[DFT-r2SCAN] LiZrSe2 [P-3m1, No. 164] (remark: without LO-TO splitting): top optical phonon = 321 cm⁻¹